When triclinic Al₃Ga₃AsP₅ (P1) (at 1.5 GPa) is calculated with GLLB-SC, the mean electron effective mass is 0.36 m_e.